{"formula": "ZrTiPdIn", "sg": "P4mm", "case": "(1 1 0) surface plane, 6.4 Å film", "xc": "r²SCAN+SOC", "surface energy [J/m2]": 1.4}
{"formula": "VRh5", "sg": "Cmmm", "case": "(010) surface, 22.5 Å film", "xc": "GGA-PBEsol", "surface energy [J/m2]": 2.5}
{"formula": "In4PAs3", "sg": "Pmn21", "case": "(100) surface, 8.5 Å film", "xc": "r²SCAN", "surface energy [J/m2]": 0.6}
{"formula": "ZrFe₄Si₂", "sg": "P4₂/mnm", "case": "(1 0 0) surface plane, 6.8 Å film", "xc": "PET-OMat-S (machine-learned potential)", "surface energy [J/m2]": 2.5}
{"formula": "Rh5Sn", "sg": "Cmmm", "case": "(010) surface, 11.6 Å film", "xc": "GGA-PBEsol", "surface energy [J/m2]": 2.8}
{"formula": "Pb3SnSe4", "sg": "I4/mmm", "case": "(100) surface, 15.2 Å film", "xc": "BEEF-vdW", "remark": "doubtful: it includes the strain energy of another functional's geometry", "surface energy [J/m2]": 0.2}
{"formula": "Heusler ScNi₂Al", "case": "(1 1 0) surface plane, 8.5 Å film", "xc": "HSE", "remark": "doubtful: it includes the strain energy of another functional's geometry", "surface energy [J/m2]": 1.5}
{"formula": "YRuSi", "sg": "Pnma", "case": "(010) surface, 8.6 Å film", "xc": "PET-OMat-S (machine-learned potential)", "surface energy [J/m2]": 1.5}
{"formula": "MgTi", "sg": "P4/nmm", "case": "(1 0 1) surface plane, 13.7 Å film", "xc": "SCAN+rVV10", "remark": "doubtful: it includes the strain energy of another functional's geometry", "surface energy [J/m2]": 1.6}
{"formula": "Sc₄Ag₂ZnGa", "sg": "R3̄m", "case": "(112̄0) surface plane, 4.7 Å film", "xc": "SOGGA", "remark": "doubtful: it includes the strain energy of another functional's geometry", "surface energy [J/m2]": 1.4}
{"formula": "Ba3SnN", "sg": "P63/mmc", "case": "(11-20) surface, 15.1 Å film", "xc": "GGA-PBEsol", "surface energy [J/m2]": 0.5}
{"formula": "Sc₄PtAu₂Zn", "sg": "R3̄m", "case": "(112̄0) surface plane, 9.4 Å film", "xc": "r²SCAN", "surface energy [J/m2]": 1.3}